Calculated properties

Formula & Symmetry & Case & Method & Remark & Defect formation energy [eV] \\
\hline
Sn3Ge3Si10 & Cm & neutral Sn vacancy (next to 3 Ge and 1 Sn), 32-atom cell, from the pure elements & HSE06 & doubtful: it includes the strain energy of another functional's geometry & 2.6 \\
ScPdGa & P-6m2 & neutral Sc vacancy, 36-atom cell, from the pure elements & r²SCAN & doubtful & 3.2 \\
ordered TiIn0.5Ga0.5 & P4/mmm & O_i[0] defect, 32-atom supercell, referenced to the pure elements & HSE06 & doubtful: it includes the strain energy of another functional's geometry & -2.7 \\
In2TeS4 & I4/m & V_Te[0] defect, 28-atom supercell, referenced to the pure elements & PBEsol & - & 2.2 \\
AlZnCa6 & C2/m & V_Zn[0] defect, 32-atom supercell, referenced to the pure elements & r²SCAN & - & 0.9 \\
Rb2As3 & Fmmm & V_As[0] defect (site 2 of 2), supercell size: 30 atoms, chemical potential limit: As-rich & HSE06 & doubtful: it includes the strain energy of another functional's geometry & 1.0 \\
Hf2TiNi4Si4 & Immm & neutral Ni vacancy, 33-atom cell, from the pure elements & r2SCAN+rVV10 & - & 2.0 \\
IrSrGe3 & I4mm & V_Ir[0] defect, 25-atom supercell, referenced to the pure elements & PET-OMat-S (machine-learned potential) & - & 2.1 \\
AuNi4S8 & F-43m & V_S[0] defect (3-fold site), 26-atom supercell, referenced to the pure elements & PBEsol & - & 0.7 \\
NiAgAl2 & P4/mmm & neutral Ni-on-Al antisite, 32-atom cell, from the pure elements & r²SCAN & - & 0.4 \\
Sn4TaSe10 & P-3m1 & V_Sn[0] defect (site 2 of 2), 45-atom supercell, referenced to the pure elements & HSE06+D3(BJ) & doubtful: it includes the strain energy of another functional's geometry & 2.6 \\
AuFeSc2 & P4/mmm & Au_Fe[0] defect, 32-atom supercell, referenced to the pure elements & PBEsol & - & -0.8 \\
NiNbBaAs2 & I-4m2 & V_Ba[0] defect, 25-atom supercell, referenced to the pure elements & MACE-MPA-0 (machine-learned potential) & - & 2.4 \\
CuAuMg4 & I422 & Au_Mg[0] defect, 48-atom supercell, referenced to the pure elements & optB88-vdW & doubtful: it includes the strain energy of another functional's geometry & -0.3 \\
FrY2F7 & Cmmm & neutral F vacancy (site 3 of 3), 30-atom cell, from the pure elements & PBEsol & - & 6.4 \\
Ga7Fe5Sc & Cm & Sc_Ga[0] defect (next to 5 Fe, 5 Ga and 2 Sc), 26-atom supercell, referenced to the pure elements & r2SCAN+rVV10 & doubtful: it includes the strain energy of another functional's geometry & 0.3 \\